Calculated properties

amorphous ternary oxide containing gallium and zinc in a mole ratio of 2 to 1, O atom (bonded to 2 Ga and 1 Zn at 1.86 to 2.06 Å), quenched structure 1, no defects by HSE06 on r²SCAN geometries (remark: such values missed their lab check; a learned potential made the glass) => quadrupole coupling C_Q of ¹⁷O 5.33 MHz
a-InGaZnO4 model prepared by cooling at 270 K/ps, O atom (bonded to 1 In and 2 Ga; 2.79 Å from the defect) at an O vacancy holding two H (charge +2; as one H on metal and a hydroxyl; the missing O was bonded to 2 Ga and 1 Zn; nearest metals Ga at 1.8 Å, Zn at 1.9 Å, Ga at 2.4 Å, In at 2.8 Å and Zn at 3.6 Å) by HSE06 on r²SCAN geometries (remark: such values missed their lab check; a learned potential made the glass; includes a lasting rearrangement of the glass) => quadrupole coupling C_Q of ¹⁷O -4.03 MHz
amorphous ternary oxide containing indium and zinc in a mole ratio of 1 to 3, O atom (bonded to 3 Zn; to 4 Zn without the defect; 1.72 Å from the defect) at interstitial H (charge +1; as a hydroxyl; nearest metals Zn at 2.5 Å, Zn at 2.5 Å, Zn at 2.5 Å, Zn at 2.6 Å and Zn at 2.7 Å) by HSE06 on r²SCAN geometries (remark: such values missed their lab check; a learned potential made the glass) => quadrupole coupling C_Q of ¹⁷O 3.39 MHz
amorphous ternary oxide containing indium and zinc in a mole ratio of 1 to 1, O atom (bonded to 1 In and 3 Zn; 2.74 Å from the defect) at interstitial H (charge -1; as H on metal; nearest metals Zn at 1.8 Å, In at 1.9 Å, Zn at 2.0 Å, Zn at 3.0 Å and In at 3.1 Å) by r2SCAN (remark: such values missed their lab check; a learned potential made the glass; it may ionize in a larger cell; usually not the lowest form at this charge; the sign means little, as η is near 1) => quadrupole coupling C_Q of ¹⁷O 2.34 MHz, field-gradient asymmetry η 0.94
a-In–Ga–Zn–O with cation ratio In:Ga:Zn = 2:1:1, O atom (bonded to 3 In; 3.51 Å from the defect) at an O vacancy holding two H (charge +2; as one H on metal and a hydroxyl; the missing O was bonded to 3 In; nearest metals In at 1.9 Å, In at 2.1 Å, In at 2.3 Å, In at 3.1 Å and Ga at 3.3 Å) by HSE06 on r²SCAN geometries (remark: such values missed their lab check; a learned potential made the glass) => quadrupole coupling C_Q of ¹⁷O 3.28 MHz
amorphous ternary oxide containing indium and gallium in a mole ratio of 2 to 1, O atom (bonded to 4 In at 2.03 to 2.37 Å), quenched structure 2, no defects by LAK on r²SCAN geometries (remark: such values missed their lab check; a learned potential made the glass) => quadrupole coupling C_Q of ¹⁷O 2.67 MHz
glassy Ga2O3, O atom (bonded to 3 Ga; 3.19 Å from the defect) at an O vacancy holding one H (charge -1; as H on metal; the missing O was bonded to 3 Ga; nearest metals Ga at 1.6 Å, Ga at 1.9 Å, Ga at 2.4 Å, Ga at 3.2 Å and Ga at 3.5 Å) by LAK on r²SCAN geometries (remark: such values missed their lab check; a learned potential made the glass; metals trap two of the electrons, and in HSE06 such forms are almost never as stable as charge +1) => quadrupole coupling C_Q of ¹⁷O 5.02 MHz
amorphous ternary oxide containing indium and gallium in a mole ratio of 1 to 2, O atom (bonded to 2 In and 1 Ga; 2.68 Å from the defect) at an O vacancy (charge 0; the missing O was bonded to 1 In and 2 Ga; nearest metals Ga at 1.6 Å, Ga at 1.7 Å, In at 2.2 Å, In at 3.3 Å and Ga at 3.5 Å) by LAK on r²SCAN geometries (remark: such values missed their lab check; a learned potential made the glass) => quadrupole coupling C_Q of ¹⁷O 4.38 MHz
a-In–Ga–Zn–O with cation ratio In:Ga:Zn = 1:1:4, O atom (bonded to 1 In, 1 Ga and 1 Zn; to 2 Ga and 1 Zn without the defect; 2.05 Å from the defect) at an O vacancy holding one H (charge +1; as H on metal; the missing O was bonded to 1 In, 1 Ga and 1 Zn; nearest metals In at 1.8 Å, Zn at 2.5 Å, Ga at 2.6 Å, In at 3.2 Å and Zn at 3.4 Å) by r2SCAN (remark: such values missed their lab check; a learned potential made the glass) => quadrupole coupling C_Q of ¹⁷O -3.36 MHz, field-gradient asymmetry η 0.84
a-In–Ga–Zn–O with cation ratio In:Ga:Zn = 4:2:3, O atom (bonded to 2 In and 2 Zn at 1.99 to 2.30 Å), quenched structure 4, no defects by r²SCAN with semicore states (remark: such values missed their lab check; a learned potential made the glass) => quadrupole coupling C_Q of ¹⁷O 3.10 MHz
a-In–Ga–Zn–O with cation ratio In:Ga:Zn = 4:1:1, O atom (bonded to 4 In; 3.32 Å from the defect) at an O vacancy holding two H (charge 0; as two H on metals; the missing O was bonded to 4 In; nearest metals In at 2.2 Å, In at 2.2 Å, In at 2.2 Å, In at 2.3 Å and In at 3.7 Å) by LAK on r²SCAN geometries (remark: such values missed their lab check; a learned potential made the glass; includes a lasting rearrangement of the glass; the sign means little, as η is near 1) => quadrupole coupling C_Q of ¹⁷O -1.70 MHz
a-In–Ga–Zn–O with cation ratio In:Ga:Zn = 3:2:1, O atom (bonded to 3 In; 2.87 Å from the defect) at an O vacancy (charge 0; the missing O was bonded to 2 In and 1 Ga; nearest metals In at 1.7 Å, In at 1.8 Å, Ga at 2.4 Å, In at 3.0 Å and Ga at 3.4 Å) by r2SCAN (remark: such values missed their lab check; a learned potential made the glass) => quadrupole coupling C_Q of ¹⁷O 4.61 MHz, field-gradient asymmetry η 0.32
a-In–Ga–Zn–O with cation ratio In:Ga:Zn = 10:1:1, O atom (bonded to 4 In; 2.53 Å from the defect) at an O vacancy (charge 0; the missing O was bonded to 4 In; nearest metals In at 2.0 Å, In at 2.0 Å, In at 2.5 Å, In at 3.0 Å and Zn at 3.4 Å) by LAK on r²SCAN geometries (remark: such values missed their lab check; a learned potential made the glass; it may ionize in a larger cell) => quadrupole coupling C_Q of ¹⁷O -1.75 MHz
a-In–Ga–Zn–O with cation ratio In:Ga:Zn = 1:1:2, O atom (bonded to 1 Ga and 2 Zn; 2.96 Å from the defect) at an O vacancy holding one H (charge -1; as H on metal; the missing O was bonded to 1 Ga and 2 Zn; nearest metals Ga at 1.8 Å, Zn at 2.0 Å, Zn at 2.6 Å, Zn at 3.2 Å and Zn at 3.7 Å) by r2SCAN (remark: such values missed their lab check; a learned potential made the glass; it may ionize in a larger cell; metals trap two of the electrons, and in HSE06 such forms are almost never as stable as charge +1; includes a lasting rearrangement of the glass) => quadrupole coupling C_Q of ¹⁷O 4.76 MHz, field-gradient asymmetry η 0.67
a-In–Ga–Zn–O with cation ratio In:Ga:Zn = 2:2:1, O atom (bonded to 2 In and 1 Ga at 1.83 to 2.21 Å), quenched structure 2, no defects by r²SCAN with semicore states (remark: such values missed their lab check; a learned potential made the glass) => quadrupole coupling C_Q of ¹⁷O 5.38 MHz
amorphous In-Ga-Zn oxide (In:Ga:Zn = 5:1:6), O atom (bonded to 1 In and 3 Zn; 3.23 Å from the defect) at an O vacancy (charge 0; the missing O was bonded to 2 In and 1 Ga; nearest metals Ga at 1.5 Å, In at 1.8 Å, Zn at 3.2 Å, In at 3.3 Å and Zn at 3.4 Å) by LAK on r²SCAN geometries (remark: such values missed their lab check; a learned potential made the glass; includes a lasting rearrangement of the glass) => quadrupole coupling C_Q of ¹⁷O 2.50 MHz